Computed values

compound, symmetry, method, mean distance from the Co site to its 10 nearest neighbours [Å]
PtCoGeSi, "Pm, No. 6", r²SCAN, 2.545
CoCuAl4, "C2/m, No. 12", r²SCAN, 2.595
Co2Cu4Al5In3, "C2, No. 5", GGA-PBEsol, 2.584